Compound & Symmetry & Functional & Density of states N(E) averaged over approximately EF ± 0.4 eV [states/eV per atom] \\
\hline
hexagonal Nb3S4 & No. 176 & HISS & 0.272 \\